Calculated properties

Crystal	Space group	Case	Theory	Result
Ge2IrNi3Si2	Pm	uniaxial strain ε = -2.4% along [001]	PET-OMat-S (machine-learned potential)	energy relative to the unstrained cell 2.837 meV/atom; uniaxial stress, positive in tension -2.685 GPa
TaW3Se8	Pmm2	-1.6% biaxial strain in the (010) plane	r2SCAN+D3(BJ)	energy relative to the unstrained cell 7.999 meV/atom; mean in-plane stress, positive in tension -3.950 GPa